rutile TiO2 with 1 Ge for Ti in 8 formula units, (110) film clamped to the lattice of IrO2, space group Cm, the ideal rutile cell's axes a ≤ b | DFT (LDA) (remark: not checked against measurements; for one orientation of the dopants; undoped rutile TiO2 comes out much too soft; includes local shifts around the defects) | avg. Ti polar shift ∥ a: 0.006 Å | average Ti polar off-centering along b: 0.006 Å | average c-axis polar displacement of titanium atoms: 0.146 Å
MnP-type NiSi in Pnma, Ir on Ni's site | DFT (PBEsol) (remark: not checked against measurements) | formation energy relative to the unstrained crystal at -1.5% hydrostatic volume strain: 108 meV | formation energy relative to the unstrained crystal at +1.5% hydrostatic volume strain: -100 meV | formation energy relative to the unstrained crystal at -2% biaxial strain in the (001) plane: 89 meV | formation energy relative to the unstrained crystal at +2% biaxial strain in the (001) plane: -76 meV | change in defect formation energy at -1% strain under uniaxial stress along [100]: 30 meV | change in defect formation energy at +1% strain under uniaxial stress along [100]: -26 meV
clean (0001) surface of ruthenium, reaction PhSH → SPh* + H* (by S-H scission; PhSH = benzenethiol), 10 Pa gas pressure, 1.01 nm² cell | transition-state theory on rev-vdW-DF2//r2SCAN+rVV10 (remark: this method missed its lab check on sticking probabilities; the saddle may be that of another motion) | log10 of the net rate per site in s⁻¹ at 150 °C, ignoring competing reactions: 4.4 | log10 of the net rate per site in s⁻¹ at 250 °C, ignoring competing reactions: 4.3 | log10 of the net rate per site in s⁻¹ at 350 °C, ignoring competing reactions: 4.3 | log10 of the net rate per site in s⁻¹ at 450 °C, ignoring competing reactions: 4.3
zincblende indium(III) phosphide, Mo_In, q = +1, 2 unpaired spins, without phonon-carrier scattering | PBEsol (partly with r2SCAN force constants) + T-matrix and Boltzmann transport (remark: the same calculation in r2SCAN missed its lab check on dopants that give free carriers; the defect's scattering is probably a little low; leaves out scattering by the defect's spin or reorientation) | 300 K lattice thermal conductivity at a defect density of 1E17 cm-3: 51.1 W m⁻¹ K⁻¹ | lattice thermal conductivity κ_L (300 K, 1e18 defects/cm³): 50.4 W m⁻¹ K⁻¹ | phonon contribution to the thermal conductivity at 300 K with 1 × 10¹⁹ defects per cm³: 45.0 W m⁻¹ K⁻¹ | phonon thermal conductivity at 300 K and a defect density of 1 × 10²⁰ cm⁻³: 27.4 W m⁻¹ K⁻¹ | κ_L at 300 K with 1 × 10²¹ defects/cm³: 13.2 W m⁻¹ K⁻¹
gas-phase ion-pair formation e⁻ + WOF4(OMe2) → WOF3(OMe2)⁺ + F⁻ + e⁻ | B2GP-PLYP-D3(BJ)//ωB97X-D3(BJ) (remark: not checked against measurements) | 0 K thermochemical limit for the reaction: 9.06 eV
bare RuAl(110), O atom (in O3Ru; bonded to Ru) of reacted RuO4 (split into O2Ru (on Al and Ru) and 2 × O (on Al and Ru)), coverage 1.00 per nm² | r2SCAN+rVV10 (remark: other products may be lower) | oxygen–ruthenium bond length: 1.67 Å | vertical offset Δz from the highest non-H atom of the pre-adsorption surface: 3.5 Å
the gas-phase dissociation Zn(CH2SiMe3)Cl → Zn(CH2SiMe3) + Cl | B2GP-PLYP-D3(BJ)//ωB97X-D3(BJ) (remark: not checked against measurements) | bond dissociation energy at 0 K: 4.61 eV
OH-covered bixbyite-type Y2O3(111) with 3.1 nm⁻² bridge-bonded OH, after one-for-one Cl-for-OH exchange of 1.0 OH nm⁻², 1.94 nm² slab cell | HSE06//r2SCAN+rVV10 | ΔE_vac vs. the unmodified surface (referenced to the potential deep in the slab): 0.70 eV
the gas-phase dissociative electron attachment e⁻ + SiHClI → SiClI⁻ + H | CCSD(T)//ωB97X-D3(BJ) (remark: not checked against measurements) | 0 K thermochemical limit for the reaction: 0.54 eV
InGaZnO4 (amorphous, low density, 4.75 g/cm³), O atom (bonded to 1 In, 1 Ga and 2 Zn; 2.71 Å from the defect) at an O vacancy holding one H (charge -1; as H on metal; the missing O was bonded to 2 In, 1 Ga and 1 Zn; nearest metals Ga at 1.7 Å, Zn at 2.6 Å, In at 2.6 Å, In at 3.0 Å and Zn at 3.4 Å) | LAK on r2SCAN geometries (remark: such values missed their lab check; a learned potential made the glass; it may ionize in a larger cell; metals trap two of the electrons, and in HSE06 such forms are almost never as stable as charge +1; includes a lasting rearrangement of the glass) | C_Q(¹⁷O): 2.00 MHz
gaseous TeO2F, name: fluorodioxotellurium | B2GP-PLYP-D3(BJ)//ωB97X-D3(BJ) | electron affinity E(optimized neutral) − E(optimized anion): 4.45 eV
electron-induced heterolytic cleavage AsHI → AsI⁺ + H⁻ in the gas phase | CCSD(T)//ωB97X-D3(BJ) (remark: not checked against measurements) | 0 K thermochemical limit for the reaction: 10.38 eV